First-principles data

gallium zinc oxide (amorphous, 2 Ga per 1 Zn), Zn atom (with a share of the trapped electrons; neighbours O at 1.91 and 1.96 Å; nearest metal Ga at 2.32 Å; 1.83 Å from the defect) at an O vacancy holding one H (charge -1; as H on metal; the missing O was bonded to 2 Ga and 1 Zn; nearest metals Ga at 1.4 Å, Zn at 1.8 Å, Ga at 2.2 Å, Ga at 3.1 Å and Ga at 3.2 Å) by HSE06 ΔSCF on r2SCAN geometries (remark: not checked against measurements; a learned potential made the glass; metals trap two of the electrons; without the cell's charged background, about 0.2 eV higher per unit of positive charge) => ΔE_B(Zn 2p) with respect to the pristine-film Zn average 0.28 eV
(2×1)-reconstructed Ge(100) surface with one Ge–OH and one Ge–H per dimer, all Ge–OH on the same side of the row, Al atom (in AlCl2; bonded to 2 Cl, and to 2 O of the surface) of the adsorbed product of the step O-H* + AlCl3 → O-AlCl2* + HCl, θ = 0.78 nm⁻² by PBEsol ΔSCF on r2SCAN+rVV10 geometries (remark: not checked against measurements; the product may have lower forms) => Al 2p3/2 binding energy shift relative to Al bonded to 3 Cl in gas-phase AlCl₃ -3.59 eV
CH₃(ad) on a Ru(101̄5) slab preloaded with 1.8 acac ligands per nm², 1.69 nm² cell, acac: acetylacetonate by r2SCAN+rVV10//rev-vdW-DF2 (remark: the same calculation in rev-vdW-DF2 missed its lab check on clean surfaces) => chemisorption or physisorption energy (negative if bound) -2.73 eV
RhCl₃ + CH₃CH₂I → Rh(C₂H₅)Cl₃I (gas phase, oxidative addition) by transition-state theory with Eckart tunneling on ωB97M-V//ωB97X-D3(BJ) (remark: this method missed its lab check on rates; a ground state's spin is unsure; needs a change of spin, so may be far slower; another path, which needs no crossing of spins, may set the rate; may be far slower at low pressure; backside and radical paths weren't searched) => triplet-channel log_10(reaction probability per collision) at 100 °C and p → ∞ -10.8, triplet-channel log_10(reaction probability per collision) at 200 °C and p → ∞ -9.5, triplet-channel log_10(reaction probability per collision) at 300 °C and p → ∞ -8.6, triplet-channel log_10(reaction probability per collision) at 400 °C and p → ∞ -8.0
aqueous cleavage of the Si-P bond in SiF₃-PH₂ (cluster model of phosphorus-doped silicon) by OH⁻, microsolvated by 3 extra waters, 1 mol/L etchant, associative route by r2SCAN-D4/SMD//B3LYP-D4 (remark: this method missed its lab check) => Gibbs energy change ΔG for forming the prereaction complex from the separated reactants at 25 °C 27.6 kJ/mol, Gibbs energy change from the separated reactants to the first intermediate (adduct) at 25 °C -70.2 kJ/mol, G_rel(TS2) at 25 °C (Si–P bond rupture, isolated reactants = 0) -17.6 kJ/mol, G(INT2) − G(separated reactants) at 25 °C (bond broken, new group on the center) -39.5 kJ/mol, ΔG_PC relative to isolated reactants (T = 25 °C) -151.2 kJ/mol
O vacancy near the SiO₂/strained-Si₀.₇₅Ge₀.₂₅(001) interface, strain set by Si, 0.9 Å into the Si0.75Ge0.25 from interface 1, total charge 0, reaction: among the atoms of Si-Si + NH3, a step that breaks N-H and forms Si-H by r2SCAN + harmonic transition-state theory (remark: one path at one site in one model; a more direct path may be much lower; only H's modes are counted; no tunnelling; not checked against measurements) => forward H/D kinetic isotope effect at 125 °C 5.3, forward H/D kinetic isotope effect at 400 °C 2.7, factor by which the reverse reaction is faster with hydrogen than with deuterium at 125 °C 2.0, factor by which the reverse reaction is faster with hydrogen than with deuterium at 400 °C 1.7
α-cristobalite SiO₂(101) with 4.9 × 10¹⁴ OCH₃ cm⁻², etch step (*O)3Si(OCH3) + HF(g) + HF(g) → (*O)2SiF(OCH3) + *OH + HF(g) (HF breaking the Si-O back bond, with a second HF as the proton's relay), cell area 1.63 nm² by RPBE//r2SCAN+rVV10 (remark: not checked against measurements) => combined adsorption energy E_ads of both molecules in the pre-reaction complex (negative if favourable) -0.48 eV, energy of the separated products relative to the separated reactants 1.23 eV, net energy change from separated reactants to separated products at the best site located 0.22 eV, energy of reaction from infinitely separated reactants to surface-bound products prior to desorption 1.07 eV
beta-Ga₂O₃, Si–Fe complex (Si_Ga–Fe_Ga), charge +1, spin 5/2, on the Ga site with 4 O at a mean 1.84 Å and the Ga site with 6 O at a mean 2.00 Å, about Cs symmetry, nucleus: O with 3 Ga at 1.87 to 2.09 Å and 1 Fe at 2.12 Å, 2.12 Å from the atom with the most spin, mean of 2 alike by PBEsol on HSE06 geometries => isotropic ¹⁷O HFCC -9.93 MHz, ¹⁷O anisotropic hfi parameter (A∥ − a)/2 -2.55 MHz, nuclear quadrupole coupling constant of ¹⁷O -2.50 MHz, ∫(ρ↑ − ρ↓) dV over the atom's Voronoi cell 0.088 electrons